Simulation summary

Al1 O1 P1 Se2 Te1 (space group P1) was studied in HSE06 (remark: doubtful: it includes the strain energy of another functional's geometry), where its ΔE<sub>mix</sub> vs. P1 AlPOSe<sub>3</sub> and P1 AlPOTe<sub>3</sub> equals 7.679 meV atom⁻¹.
Within LDA, Al1 O1 P1 Se1 Te2 (space group P1) (remark: doubtful: it includes the strain energy of another functional's geometry) is found to have a ΔE<sub>mix</sub> vs. P1 AlPOSe<sub>3</sub> and P1 AlPOTe<sub>3</sub> of 8.838 meV atom⁻¹.